Simulation summary

gas-phase reaction AlH(NMe2)2 → AlH(NMe2) + NMe2 / a collision-limit estimate on PBE0-D3(BJ) (remark: not checked against measurements) / log10 of an upper bound on the high-pressure rate constant in s⁻¹ (200 °C) -19.9 / log10 of an upper bound on the high-pressure rate constant in s⁻¹ (300 °C) -13.0 / log10 of an upper bound on the high-pressure rate constant in s⁻¹ (400 °C) -8.1
gas-phase reaction Zr(MeCp)F3 → Zr(MeCp)F2 + F / a collision-limit estimate on PBE0-D3(BJ) (remark: not checked against measurements) / log10 of an upper bound on the high-pressure rate constant in s⁻¹ (200 °C) -50.0 / log10 of an upper bound on the high-pressure rate constant in s⁻¹ (300 °C) -38.3 / log10 of an upper bound on the high-pressure rate constant in s⁻¹ (400 °C) -30.1